Calculated properties

Crystal; Space group; Method; Result
La2Au2Sn intermetallic; Immm; r2SCAN; "avg. Bader vol. (La) 23.4 Å³; avg. Bader vol. (Au) 27.7 Å³; avg. Bader vol. (Sn) 30.0 Å³"
Sr3Rh2Ga4 intermetallic; C2/m; r2SCAN; "avg. Bader vol. (Sr) 20.2 Å³; avg. Bader vol. (Rh) 25.6 Å³; avg. Bader vol. (Ga) 25.4 Å³"
palladium antimonide PdSb; P2_1/m; r2SCAN; "avg. Bader vol. (Pd) 18.2 Å³; avg. Bader vol. (Sb) 21.5 Å³"
C4H4Cl6Ga2N2; P21/c; r2SCAN+rVV10; "avg. Bader vol. (Ga) 10.5 Å³; avg. Bader vol. (C) 10.1 Å³; avg. Bader vol. (N) 13.1 Å³; avg. Bader vol. (H) 5.4 Å³; avg. Bader vol. (Cl) 34.1 Å³"